3C-carborundum [F-43m], pair made of a B-for-C substitution and an interstitial H atom, 3C polytype, charge 0, C2v symmetry | PBEsol at r2SCAN's lattice | B–H bond length at the defect: 1.202 Å